formula & system & theory & remark & result \\
\hline
diamond cubic elemental silicon & gold interstitial defect, charge state +1 & PBEsol & from a small supercell, whose images affect the defect strongly; rough, as an atom is too loosely held to be harmonic & on-site IFC of Au (softest axis) 0.8 eV/Å²; Au self-force constant in the principal direction of intermediate stiffness 11.5 eV/Å²; maximum principal value of the onsite force-constant tensor Φ_ii of the gold atom 11.5 eV/Å² \\
diamond (carbon) & substitutional gold, charge q = 0, 2S = 3 & PBEsol & from a small supercell, whose images affect the defect strongly & diagonal element of the isotropic on-site force-constant matrix of Au 41.0 eV/Å² \\